Computed values

1. CaMgSi (Pnma), -1.5% biaxial strain in the (001) plane: PBEsol distance from Ca to its farthest first-shell neighbor 3.413 Å, (001) out-of-plane strain 0.975 %